Computed values

r2SCAN on HSE06 geometries predicts that a Co-for-Hf substitution in ordered Hf0.5Zr0.5O2 (Pc) (polar orthorhombic phase, Hf and Zr in alternate (001) planes, charge -1, spin 2, about C1 symmetry, nucleus: O with 1 Hf at 2.10 Å, 2 Zr at 2.11 to 2.23 Å and 1 Co at 2.22 Å, 2.22 Å from the atom with the most spin) has an electric quadrupole interaction constant eQV_zz/h of O-17 of -1.07 MHz and a local spin population from Voronoi analysis of 0.085 electrons.